Crystal; Case; Method; Remark; Result
gaseous WF3(NH2); name: amidotrifluorotungsten; G0W0@ωB97X-D3(BJ)//ωB97X-D3(BJ); not checked against measurements; "ionization energy of occupied level 1, counted from the highest, degenerate levels grouped 8.7 eV; ionization energy of occupied level 2, counted from the highest, degenerate levels grouped 11.7 eV; ionization energy of occupied level 3, counted from the highest, degenerate levels grouped 14.3 eV; ionization energy of occupied level 4, counted from the highest, degenerate levels grouped 14.7 eV; ionization energy of occupied level 5, counted from the highest, degenerate levels grouped 15.5 eV; ionization energy of occupied level 6, counted from the highest, degenerate levels grouped 15.8 eV"
gaseous YCl3(CO); name: carbonyltrichloroyttrium; G0W0@ωB97X-D3(BJ)//ωB97X-D3(BJ); not checked against measurements; "ionization energy of occupied level 1, counted from the highest, degenerate levels grouped 11.6 eV; ionization energy of occupied level 2, counted from the highest, degenerate levels grouped 11.8 eV; ionization energy of occupied level 3, counted from the highest, degenerate levels grouped 12.3 eV; ionization energy of occupied level 4, counted from the highest, degenerate levels grouped 12.8 eV; ionization energy of occupied level 5, counted from the highest, degenerate levels grouped 16.8 eV; ionization energy of occupied level 6, counted from the highest, degenerate levels grouped 18.8 eV"
gaseous HfF4(NHMe2); name: (dimethylamine)tetrafluorohafnium; G0W0@ωB97X-D3(BJ)//ωB97X-D3(BJ); not checked against measurements; "ionization energy of occupied level 1, counted from the highest, degenerate levels grouped 11.7 eV; ionization energy of occupied level 2, counted from the highest, degenerate levels grouped 13.9 eV; ionization energy of occupied level 3, counted from the highest, degenerate levels grouped 14.2 eV; ionization energy of occupied level 4, counted from the highest, degenerate levels grouped 14.4 eV; ionization energy of occupied level 5, counted from the highest, degenerate levels grouped 14.4 eV; ionization energy of occupied level 6, counted from the highest, degenerate levels grouped 14.9 eV"
gaseous Co(CO)(NO)(OH2); name: aqua(carbonyl)(nitrosyl)cobalt; G0W0@ωB97X-D3(BJ)//ωB97X-D3(BJ); "not checked against measurements; spin-contaminated"; "ionization energy of occupied level 1, counted from the highest, degenerate levels grouped 7.3 eV; ionization energy of occupied level 2, counted from the highest, degenerate levels grouped 7.6 eV; ionization energy of occupied level 3, counted from the highest, degenerate levels grouped 7.7 eV; ionization energy of occupied level 4, counted from the highest, degenerate levels grouped 7.9 eV; ionization energy of occupied level 5, counted from the highest, degenerate levels grouped 8.6 eV; ionization energy of occupied level 6, counted from the highest, degenerate levels grouped 9.0 eV"
gaseous PdCl2(cod); name: dichloro(1,5-cyclooctadiene)palladium; G0W0@ωB97X-D3(BJ)//ωB97X-D3(BJ); not checked against measurements; "ionization energy of occupied level 1, counted from the highest, degenerate levels grouped 9.3 eV; ionization energy of occupied level 2, counted from the highest, degenerate levels grouped 9.3 eV; ionization energy of occupied level 3, counted from the highest, degenerate levels grouped 9.7 eV; ionization energy of occupied level 4, counted from the highest, degenerate levels grouped 10.0 eV; ionization energy of occupied level 5, counted from the highest, degenerate levels grouped 10.5 eV; ionization energy of occupied level 6, counted from the highest, degenerate levels grouped 10.7 eV"
gaseous Ir(hfac); name: (hexafluoroacetylacetonato)iridium; G0W0@ωB97X-D3(BJ)//ωB97X-D3(BJ); not checked against measurements; "ionization energy of occupied level 1, counted from the highest, degenerate levels grouped 7.8 eV; ionization energy of occupied level 2, counted from the highest, degenerate levels grouped 8.1 eV; ionization energy of occupied level 3, counted from the highest, degenerate levels grouped 8.3 eV; ionization energy of occupied level 4, counted from the highest, degenerate levels grouped 9.1 eV; ionization energy of occupied level 5, counted from the highest, degenerate levels grouped 10.6 eV; ionization energy of occupied level 6, counted from the highest, degenerate levels grouped 12.8 eV"
gaseous Si(vinyl); name: vinylsilicon; G0W0@ωB97X-D3(BJ)//ωB97X-D3(BJ); not checked against measurements; "ionization energy of occupied level 1, counted from the highest, degenerate levels grouped 7.1 eV; ionization energy of occupied level 2, counted from the highest, degenerate levels grouped 9.8 eV; ionization energy of occupied level 3, counted from the highest, degenerate levels grouped 10.1 eV; ionization energy of occupied level 4, counted from the highest, degenerate levels grouped 10.4 eV; ionization energy of occupied level 5, counted from the highest, degenerate levels grouped 10.9 eV; ionization energy of occupied level 6, counted from the highest, degenerate levels grouped 13.4 eV"
gaseous ZrHF3; name: trifluorohydridozirconium; G0W0@ωB97X-D3(BJ)//ωB97X-D3(BJ); not checked against measurements; "ionization energy of occupied level 1, counted from the highest, degenerate levels grouped 11.7 eV; ionization energy of occupied level 2, counted from the highest, degenerate levels grouped 15.3 eV; ionization energy of occupied level 3, counted from the highest, degenerate levels grouped 15.9 eV; ionization energy of occupied level 4, counted from the highest, degenerate levels grouped 16.4 eV; ionization energy of occupied level 5, counted from the highest, degenerate levels grouped 35.5 eV; ionization energy of occupied level 6, counted from the highest, degenerate levels grouped 36.3 eV"
gaseous MoCl4(PMe3); name: tetrachloro(trimethylphosphine)molybdenum; G0W0@ωB97X-D3(BJ)//ωB97X-D3(BJ); not checked against measurements; "ionization energy of occupied level 1, counted from the highest, degenerate levels grouped 8.5 eV; ionization energy of occupied level 2, counted from the highest, degenerate levels grouped 9.7 eV; ionization energy of occupied level 3, counted from the highest, degenerate levels grouped 10.3 eV; ionization energy of occupied level 4, counted from the highest, degenerate levels grouped 10.7 eV; ionization energy of occupied level 5, counted from the highest, degenerate levels grouped 11.5 eV; ionization energy of occupied level 6, counted from the highest, degenerate levels grouped 12.1 eV"
gaseous VOCl2; name: dichlorooxovanadium; G0W0@ωB97X-D3(BJ)//ωB97X-D3(BJ); not checked against measurements; "ionization energy of occupied level 1, counted from the highest, degenerate levels grouped 10.8 eV; ionization energy of occupied level 2, counted from the highest, degenerate levels grouped 12.1 eV; ionization energy of occupied level 3, counted from the highest, degenerate levels grouped 12.5 eV; ionization energy of occupied level 4, counted from the highest, degenerate levels grouped 12.6 eV; ionization energy of occupied level 5, counted from the highest, degenerate levels grouped 12.6 eV; ionization energy of occupied level 6, counted from the highest, degenerate levels grouped 13.1 eV"
gaseous C2F3; name: trifluorovinyl radical; G0W0@ωB97X-D3(BJ)//ωB97X-D3(BJ); not checked against measurements; "ionization energy of occupied level 1, counted from the highest, degenerate levels grouped 10.6 eV; ionization energy of occupied level 2, counted from the highest, degenerate levels grouped 10.9 eV; ionization energy of occupied level 3, counted from the highest, degenerate levels grouped 12.0 eV; ionization energy of occupied level 4, counted from the highest, degenerate levels grouped 16.2 eV; ionization energy of occupied level 5, counted from the highest, degenerate levels grouped 16.8 eV; ionization energy of occupied level 6, counted from the highest, degenerate levels grouped 17.3 eV"
gaseous P(vinyl)3; name: trivinylphosphine; G0W0@ωB97X-D3(BJ)//ωB97X-D3(BJ); -; "ionization energy of occupied level 1, counted from the highest, degenerate levels grouped 8.4 eV; ionization energy of occupied level 2, counted from the highest, degenerate levels grouped 9.9 eV; ionization energy of occupied level 3, counted from the highest, degenerate levels grouped 10.5 eV; ionization energy of occupied level 4, counted from the highest, degenerate levels grouped 11.3 eV; ionization energy of occupied level 5, counted from the highest, degenerate levels grouped 11.7 eV; ionization energy of occupied level 6, counted from the highest, degenerate levels grouped 12.1 eV"
gaseous CF2ClBr; name: bromochlorodifluoromethane; G0W0@ωB97X-D3(BJ)//ωB97X-D3(BJ); -; "ionization energy of occupied level 1, counted from the highest, degenerate levels grouped 11.6 eV; ionization energy of occupied level 2, counted from the highest, degenerate levels grouped 13.0 eV; ionization energy of occupied level 3, counted from the highest, degenerate levels grouped 13.0 eV; ionization energy of occupied level 4, counted from the highest, degenerate levels grouped 13.9 eV; ionization energy of occupied level 5, counted from the highest, degenerate levels grouped 16.1 eV; ionization energy of occupied level 6, counted from the highest, degenerate levels grouped 16.1 eV"
gaseous PtCpMe3; name: (cyclopentadienyl)trimethylplatinum; G0W0@ωB97X-D3(BJ)//ωB97X-D3(BJ); not checked against measurements; "ionization energy of occupied level 1, counted from the highest, degenerate levels grouped 8.1 eV; ionization energy of occupied level 2, counted from the highest, degenerate levels grouped 9.3 eV; ionization energy of occupied level 3, counted from the highest, degenerate levels grouped 10.0 eV; ionization energy of occupied level 4, counted from the highest, degenerate levels grouped 10.5 eV; ionization energy of occupied level 5, counted from the highest, degenerate levels grouped 11.9 eV; ionization energy of occupied level 6, counted from the highest, degenerate levels grouped 12.9 eV"
gaseous SnMe3(Me-amd); name: (N,N'-dimethylacetamidinato)trimethyltin; G0W0@ωB97X-D3(BJ)//ωB97X-D3(BJ); -; ionization energy of occupied level 1, counted from the highest, degenerate levels grouped 7.8 eV
gaseous MgCpH; name: (cyclopentadienyl)hydridomagnesium; G0W0@ωB97X-D3(BJ)//ωB97X-D3(BJ); -; ionization energy of occupied level 1, counted from the highest, degenerate levels grouped 9.1 eV
gaseous TiHCl3; name: trichlorohydridotitanium; G0W0@ωB97X-D3(BJ)//ωB97X-D3(BJ); not checked against measurements; "ionization energy of occupied level 1, counted from the highest, degenerate levels grouped 12.1 eV; ionization energy of occupied level 2, counted from the highest, degenerate levels grouped 12.1 eV; ionization energy of occupied level 3, counted from the highest, degenerate levels grouped 12.6 eV; ionization energy of occupied level 4, counted from the highest, degenerate levels grouped 12.8 eV; ionization energy of occupied level 5, counted from the highest, degenerate levels grouped 13.1 eV; ionization energy of occupied level 6, counted from the highest, degenerate levels grouped 13.6 eV"
gaseous Si(OMe)3(O2CH); name: (formato)trimethoxysilane; G0W0@ωB97X-D3(BJ)//ωB97X-D3(BJ); -; "ionization energy of occupied level 1, counted from the highest, degenerate levels grouped 11.2 eV; ionization energy of occupied level 2, counted from the highest, degenerate levels grouped 11.3 eV; ionization energy of occupied level 3, counted from the highest, degenerate levels grouped 11.6 eV; ionization energy of occupied level 4, counted from the highest, degenerate levels grouped 12.0 eV; ionization energy of occupied level 5, counted from the highest, degenerate levels grouped 12.4 eV; ionization energy of occupied level 6, counted from the highest, degenerate levels grouped 12.8 eV"
gaseous InH3(py); name: trihydrido(pyridine)indium; G0W0@ωB97X-D3(BJ)//ωB97X-D3(BJ); -; ionization energy of occupied level 1, counted from the highest, degenerate levels grouped 9.5 eV
gaseous GaMe2(NEt2); name: (diethylamido)dimethylgallium; G0W0@ωB97X-D3(BJ)//ωB97X-D3(BJ); -; ionization energy of occupied level 1, counted from the highest, degenerate levels grouped 8.0 eV
gaseous SnMeCl; name: chloro(methyl)tin; G0W0@ωB97X-D3(BJ)//ωB97X-D3(BJ); -; ionization energy of occupied level 1, counted from the highest, degenerate levels grouped 8.9 eV
gaseous MeCpH; name: 1-methylcyclopentadiene; G0W0@ωB97X-D3(BJ)//ωB97X-D3(BJ); -; "ionization energy of occupied level 1, counted from the highest, degenerate levels grouped 8.3 eV; ionization energy of occupied level 2, counted from the highest, degenerate levels grouped 10.8 eV; ionization energy of occupied level 3, counted from the highest, degenerate levels grouped 12.1 eV; ionization energy of occupied level 4, counted from the highest, degenerate levels grouped 12.5 eV; ionization energy of occupied level 5, counted from the highest, degenerate levels grouped 12.8 eV; ionization energy of occupied level 6, counted from the highest, degenerate levels grouped 13.6 eV"
gaseous MnCl3; name: manganese trichloride; G0W0@ωB97X-D3(BJ)//ωB97X-D3(BJ); not checked against measurements; "ionization energy of occupied level 1, counted from the highest, degenerate levels grouped 11.3 eV; ionization energy of occupied level 2, counted from the highest, degenerate levels grouped 11.6 eV; ionization energy of occupied level 3, counted from the highest, degenerate levels grouped 11.6 eV; ionization energy of occupied level 4, counted from the highest, degenerate levels grouped 11.6 eV; ionization energy of occupied level 5, counted from the highest, degenerate levels grouped 11.8 eV; ionization energy of occupied level 6, counted from the highest, degenerate levels grouped 12.3 eV"
gaseous SeMe(SiH3); name: methyl(silyl)selenium; G0W0@ωB97X-D3(BJ)//ωB97X-D3(BJ); -; "ionization energy of occupied level 1, counted from the highest, degenerate levels grouped 8.8 eV; ionization energy of occupied level 2, counted from the highest, degenerate levels grouped 10.8 eV; ionization energy of occupied level 3, counted from the highest, degenerate levels grouped 12.0 eV; ionization energy of occupied level 4, counted from the highest, degenerate levels grouped 12.8 eV; ionization energy of occupied level 5, counted from the highest, degenerate levels grouped 13.1 eV; ionization energy of occupied level 6, counted from the highest, degenerate levels grouped 15.1 eV"